DFT results

Task: estimate the r2SCAN meta-GGA result for Ta3WMo8 (Immm).
Answer: volume 16 Å³/atom

Q: What does MACE-MPA-0 (machine-learned potential) give for Hf2AsP (R-3m)?
A: The volume is 19 Å³/atom.

Q: What does HSE06 hybrid DFT give for Zr2In3 (P4/m)?
A: The volume is 22 Å³/atom.

Q: What does HSE06 hybrid DFT give for LuAlH5F (I4mm)?
A: The volume is 14 Å³/atom.

Task: estimate the DFT (PBEsol) result for Nb3Rh2Cu2Al (Pmm2).
Answer: volume 15 Å³/atom

Q: What does DFT (PBEsol) give for Pd10Au2In3Bi (Pmmm)?
A: The volume is 16 Å³/atom.

Task: estimate the r2SCAN meta-GGA result for Pd3Cu7 (C2/m).
Answer: volume 13 Å³/atom

Q: What does SevenNet-l3i5 (machine-learned potential) give for Ga2AsBi (I-42d)?
A: The volume is 28 Å³/atom.

Q: What does DFT (PBEsol) give for Ge2TiSiO8 (Pmmm)?
A: The volume is 9 Å³/atom.

Q: What does MACE-MPA-0+D3(BJ) (machine-learned potential) give for Ca3Ga2P4 (C2/c)?
A: The volume is 22 Å³/atom.

Task: estimate the r2SCAN+D4 result for CaZnGa3 (I-4m2).
Answer: volume 19 Å³/atom

Q: What does rVV10 give for PtSn2V2Se10 (Cm) (remark: doubtful)?
A: The volume is 24 Å³/atom.

Q: What does r2SCAN meta-GGA give for In3AlSb4 (Fmm2)?
A: The volume is 34 Å³/atom.

Task: estimate the r2SCAN+D3(BJ) result for Y3Sc5C2N2S4 (Cm).
Answer: volume 16 Å³/atom

Task: estimate the DFT (PBEsol) result for CaSn2 (R-3m).
Answer: volume 30 Å³/atom

Task: estimate the BEEF-vdW result for IrRh5Al8 (P2/m).
Answer: volume 15 Å³/atom